At the SCAN level, Hf2ZrTiO8 (Pmm2) (at 4.5 GPa) shows a hole effective mass m<sub>h</sub>* harmonically averaged over directions of 1.598 m_0. At the AM05 level, the strontium scandium copper sulfide SrScCuS<sub>3</sub> (Cmcm) (cell parameters taken from SrLuCuS<sub>3</sub>) shows a hole effective mass m<sub>h</sub>* harmonically averaged over directions of 0.558 m_0. At the DFT-PBE level, MgZnGe<sub>2</sub>O<sub>6</sub> (R3) (remark: doubtful) shows a hole effective mass m<sub>h</sub>* harmonically averaged over directions of 2.529 m_0. According to DFT-PBE, Cs<sub>3</sub>LuI<sub>3</sub>Br<sub>3</sub> (R3m) (under 1 GPa pressure) has a hole effective mass m<sub>h</sub>* harmonically averaged over directions of 1.579 m_0. At the DFT (r2SCAN) level, BaSrHf2O6 (P4/mmm) (remark: doubtful) shows a hole effective mass m<sub>h</sub>* harmonically averaged over directions of 1.258 m_0. According to r2SCAN+D4, wurtzite MgO (P6<sub>3</sub>mc) ([1-100]–[0001] shear strain: +3.6%) has a hole effective mass m<sub>h</sub>* harmonically averaged over directions of 1.093 m_0, a strain-induced change in total energy of 3.115 meV atom⁻¹ and a shear stress of 2.373 GPa. At the TASK level, HgZnS2 (P3m1) shows a hole effective mass m<sub>h</sub>* harmonically averaged over directions of 0.451 m_0. At the LAK level, Mo4Se5S3 (Cm) shows a hole effective mass m<sub>h</sub>* harmonically averaged over directions of 0.843 m_0.